Formula	Space group	Case	Method	Result
Ag4Bi	C2/m	on the lattice of Ag4Sn	optB86b-vdW	electronic density of states near the Fermi level (within about 0.2 eV) 0.256 states/eV per atom
hexagonal copper indium sulfide (CuIn$_{2}$S$_{4}$)	P6$_{3}$mc	-	vdW-DF	electronic density of states near the Fermi level (within about 0.4 eV) 0.539 states/eV per atom; maximum local spin moment 0.000 μB
rhombohedral barium strontium rhodium germanide (BaSrRhGe)	R3m	-	r2SCAN-L	theoretical energy band gap 0.00 eV
orthorhombic In$_{2}$Al$_{2}$PAs$_{3}$	Cmm2	+1.5% (001) biaxial strain	PBEsol	energy difference ΔE with respect to the unstrained lattice 3.029 meV per atom; average in-plane stress (tensile positive) 1.335 GPa